Calculations on orthorhombic cerium thorium oxide (CeTh₂O₆) (Immm) with r²SCAN yield an enthalpy of formation of -4.03 eV per atom.

Calculations on monoclinic magnesium cobalt oxide (MgCoO₂) (P2₁/m) with r2SCAN+U+rVV10 yield an enthalpy of formation of -2.13 eV per atom.

With r²SCAN, we obtain for tetragonal intermetallic Ni₃Cu₂Al (P4mm) an enthalpy of formation of -0.25 eV per atom.

With r²SCAN, we obtain for BaTi4O9 (Pmmn) an enthalpy of formation of -3.37 eV per atom.

With r²SCAN, we obtain for hexagonal intermetallic Ca₃Cu₈Sn₄ (P6₃mc) an enthalpy of formation of -0.31 eV per atom.

With r2SCAN+U+rVV10, we obtain for alpha-V₂CuO₆ an enthalpy of formation of -1.98 eV per atom.

Calculations on monoclinic barium gallium nitride (Ba₃Ga₃N₅) (C2/c) with r2SCAN+rVV10 yield an enthalpy of formation of -0.77 eV per atom.

With r2SCANh, we obtain for monoclinic Zn₇MgTe₈O₃₂ (C2) an enthalpy of formation of -1.32 eV per atom.

With HSE06, we obtain for Zn₂SiO₄ phase II an enthalpy of formation of -2.15 eV per atom. In the lab, Zn2SiO4 (willemite, R-3) shows a formation enthalpy of -1636.5 kJ/mol (298 K).

With r²SCAN, we obtain for triclinic bismuth ruthenium niobium oxide (Bi₃RuNb₁₂O₃₆) (P1) an enthalpy of formation of -2.54 eV per atom.

Calculations on Y2Mo4O15 (P21/c) with HSE06 yield an enthalpy of formation of -2.45 eV per atom.

With r2SCAN+U, we obtain for monoclinic lithium nickel cobalt oxide (Li₄Ni₅Co₃O₁₆) (Cm) an enthalpy of formation of -1.25 eV per atom.

Calculations on monoclinic hafnium tantalum telluride (HfTa₂Te₆) (C2/m) with r2SCAN+rVV10 yield an enthalpy of formation of -0.57 eV per atom.

With r²SCAN, we obtain for Y2Ga7 (P-3m1) an enthalpy of formation of -0.49 eV per atom.

Calculations on Hf15ZrO32 (Im-3m) with r²SCAN yield an enthalpy of formation of -3.78 eV per atom.

Calculations on Ga15WSe40 (P1) with r2SCAN+rVV10 yield an enthalpy of formation of -0.42 eV per atom.

With r²SCAN, we obtain for Mn2Fe3Al4 (I4/mmm) (no spin) an enthalpy of formation of -0.05 eV per atom.

With r²SCAN, we obtain for beta-ZnPrPO an enthalpy of formation of -2.00 eV per atom.

Calculations on BeSiSb2 (I-42d) (no spin) with r2SCAN+rVV10 yield an enthalpy of formation of 0.04 eV per atom.

Calculations on ErMo2Al4 (I4/mmm) with r²SCAN yield an enthalpy of formation of -0.43 eV per atom.

With r2SCANh, we obtain for monoclinic Ag₄₀GeSi₇O₃₂ (Cm) an enthalpy of formation of -0.96 eV per atom.

Calculations on triclinic NiP₄O₁₁ (P1̄) with r2SCAN+U yield an enthalpy of formation of -2.22 eV per atom.

With HSE06, we obtain for orthorhombic GaOF (Pmn2₁) an enthalpy of formation of -2.28 eV per atom.

With r²SCAN, we obtain for orthorhombic scandium hafnium aluminum silicide (ScHfAlSi₂) (Imm2) an enthalpy of formation of -0.73 eV per atom.